Simulation summary

Compound	Theory	Length of the first reactant's gallium–fluorine bond undergoing reaction [angstrom]	Mayer bond order of the reacting Ga-F bond in the first reactant	Hirshfeld partial charge on the Ga atom of the first reactant [e]
the gas-phase insertion GaF3 + SiHCl → Ga(SiHClF)F2	ωB97X-D3(BJ)	1.73	1.06	0.83